Calculated properties

* TiBa₃O₅ in #186: DFT-r2SCAN energy of formation -3.16 eV/atom
* AlTi₂Si₃ in #38, (0 0 1) facet: DFT-r2SCAN adsorption energy of whole H2 in r2SCAN -0.30 eV
* Al₂LuLaO₆ in #146: DFT-r2SCAN static permittivity 22.0
* Ca₂H₂S₃ in #166, ion: Ca, by: vacancy, directions: 1: PBEsol (on a learned potential's structures, which DFT didn't relax again where its forces were small, with any size correction from that potential's own relaxations) migration barrier for Ca by vacancies 1.46 eV
* AlSbO₄ in #109: DFT-r2SCAN density 5.76 g/cm³, cohesive energy 5.23 eV/atom
* Zr₆K₄SbTe₁₁ in #6: DFT-r2SCAN energy of formation -1.13 eV/atom
* TaNa₃Br₂F₆ in #2, (0 0 1) facet: r2SCAN+rVV10 surface energy 0.16 J/m2
* GaMgIO₆ in #149: r2SCAN+rVV10 density 5.40 g/cm³, cohesive energy 4.09 eV/atom